Calculated properties

C15 CaPd2 | GGA-PBEsol | minimum optical phonon frequency ω_min at the Γ point (imaginary modes negative) 73.70 1/cm
1T-NbS2 (No. 164) | DFT-LDA | minimum optical phonon frequency ω_min at the Γ point (imaginary modes negative) 235.0 1/cm
Cs2AgInCl6 double perovskite, at 0.5 GPa | GGA-PBE | minimum optical phonon frequency ω_min at the Γ point (imaginary modes negative) 32.79 1/cm | optical anisotropy Δn (ne − no) 0.000
rhombohedral Sb (No. 166), under +2.25% shear between [0001] and [1-100] | DFT-LDA | minimum optical phonon frequency ω_min at the Γ point (imaginary modes negative) 85.06 1/cm